* Y2CoNiO6 (R-3), Mg substituting for Ni, 1 in 4: DFT-r2SCAN substitution energy -3.32 eV
* Mn2Ge (P6_3/mmc, No. 194), As(Ge) defect, dopant: As, 8.33%: optB86b-vdW density of states within about 0.4 eV of the Fermi level 0.996 states/eV per atom, spin polarisation near the Fermi level -10.73 %, net spin moment of the cell 45.99 μB, largest spin moment on one atom 2.050 μB
* CoMoTa2 (P4/mmm, No. 123): PBEsol+DMFT largest lasting moment of a d shell in the paramagnet 0.458 μB, largest instantaneous moment of a d shell 1.682 μB, mass enhancement of the quasiparticles 1.423
* GaInAg2Y4 (11-20) (R-3m, No. 166), thickness t = 7.7 Å: DFT-HSE06 (remark: doubtful: it includes the strain energy of another functional's geometry) surface energy 1.09 J/m2
* NbRhSi (Pnma): TM density of states within about 0.4 eV of the Fermi level 0.413 states/eV per atom
* Ag8Au3, (100)-oriented film, slab thickness ca. 9 Å, Miller indices {510} referred to the underlying cubic lattice: OFR2 work function 4.23 eV
* SnRh3 (I4/mmm, No. 139), Ga(Sn) defect, 1-in-8 replacement: DFT-PBEsol substitution energy -0.15 eV
* BiNiLa (110) (F-43m, No. 216), thickness t = 4.7 Å: HSEsol (remark: doubtful: it includes the strain energy of another functional's geometry) surface energy 0.91 J/m2